Simulation summary

Compound & Symmetry & System & experiment & Functional & Remark & Result \\
\hline
Ta-Co compound TaCo & Pm$\bar{3}$m & -3% equibiaxial strain in (001) & - & DFT-PBEsol & not the ground state; doubtful & D(E) averaged from about 0.2 eV below to about 0.2 eV above E$_{F}$ 1.308 states/eV per atom; magnetocrystalline anisotropy energy E$_{MCA}$ (positive favors an easy axis) 0.392 meV/atom; MAE per unit volume (positive for easy-axis anisotropy) 4.492 MJ/m³; E(ε) − E(0) -8.930 meV/atom \\
Pb3O4 & Pbam & - & Pb3O4 (tetragonal, P42/mbc): formation enthalpy -734.7 kJ/mol (298 K) & MACE-MPA-0 (machine-learned potential) & - & formation energy from the elements -1.17 eV/atom \\
VSnS$_{3}$Se & P3m1 & - & - & HSE06+D3(BJ) & - & formation energy from the elements -0.55 eV/atom \\
La-Hg-Ag compound La$_{8}$Hg$_{2}$Ag & C2/m & - & - & DFT-PBEsol & - & formation energy from the elements -0.23 eV/atom \\